First-principles data

When tetragonal Zn6AgV (P4/mmm) is calculated with PET-MAD-S 1.6 (machine-learned potential) (remark: doubtful: it relaxed to a cell whose proportions differ from the given one's by over 8%), the atomic volume is 14.3 Å3/atom.
When rhombohedral In3Se4 (R-3m) (-2.4% [1-100] uniaxial strain) is calculated with r2SCAN+D3(BJ), the atomic volume is 25.0 Å3/atom.